chalcopyrite-type ZnSiP₂, -2.4% (110) biaxial strain
functional: HSE06
theoretical Eg: 1.7 eV
measured: ZnSiP2 (chalcopyrite, I-42d): band gap = 2.13 eV (300 K, pseudodirect, undoped)